Calculations on cleavage along the (101) plane of orthorhombic TiSi₂ in Fddd (C54 cell with b < a < c, bulk interplanar distance d = 1.03 Å at the cut, Si top layer on both cleavage surfaces) with DFT (r2SCAN) yield a rigid separation energy (at a rigid opening of 1.4 Å) of 3.383 J/m², a rigid separation energy (at a rigid opening of 1.9 Å) of 3.901 J/m², a rigid separation energy (at a rigid opening of 2.6 Å) of 4.145 J/m², a rigid separation energy (at a rigid opening of 3.6 Å) of 4.238 J/m² and a rigid separation energy (rigidly separated, far apart) of 4.279 J/m².
Calculations on cleavage on the (110) plane of SiC in F-43m (cut between atomic planes 1.54 Å apart, with Si and C outermost on both sides) with DFT (r2SCAN) yield a rigid separation energy (at a rigid opening of 1.4 Å) of 6.254 J/m², a rigid separation energy (at a rigid opening of 1.9 Å) of 7.333 J/m², a rigid separation energy (at a rigid opening of 2.6 Å) of 7.889 J/m², a rigid separation energy (at a rigid opening of 3.6 Å) of 8.081 J/m² and a rigid separation energy (rigidly separated, far apart) of 8.130 J/m².
Calculations on (111) cleavage with Se replacing Al atoms at the fracture plane in cubic Al in Fm3̄m (1 Se per 4 primitive in-plane unit cells (planar density 3.63 × 10¹⁴ cm⁻²), electrically neutral cell, fracture plane between layers initially 2.30 Å apart) with DFT (r2SCAN) yield a rigid separation energy (at a rigid opening of 0.25 Å) of 0.089 J/m², a rigid separation energy (at a rigid opening of 0.45 Å) of 0.241 J/m², a rigid separation energy (at a rigid opening of 0.5 Å) of 0.281 J/m², a rigid separation energy (at a rigid opening of 0.65 Å) of 0.401 J/m², a rigid separation energy (at a rigid opening of 0.9 Å) of 0.583 J/m² and a rigid separation energy (at a rigid opening of 1.4 Å) of 0.854 J/m².
With DFT (r2SCAN), we obtain for (111) cleavage with Hf replacing Cu atoms at the fracture plane in cubic Cu in Fm3̄m (1 Hf per 4 primitive in-plane unit cells (planar density 4.52 × 10¹⁴ cm⁻²), electrically neutral cell, fracture plane between layers initially 2.06 Å apart) a rigid separation energy (at a rigid opening of 2.2 Å) of 2.707 J/m² and a rigid separation energy (rigidly separated, far apart) of 2.956 J/m².